## bare Ir(111), ordered monolayer of the phosphonic acid C12H24F3O3P (R-PO(OH)2 → RPO3H* + ½ H2, R = 12,12,12-trifluorododecyl), 3.93 molecules per nm², 1 per cell
BEEF-vdW on rev-vdW-DF2 geometries results
remark: not checked against measurements
bare-substrate work function: 5.71 eV

## bare Al(111) substrate, ordered monolayer of the thiol C11H24S (R-SH → RS* + ½ H2, R = undecyl), grafting density 3.63 molecules/nm², 1 per simulation cell
BEEF-vdW on rev-vdW-DF2 geometries results
remark: not checked against measurements
bare-substrate work function: 4.28 eV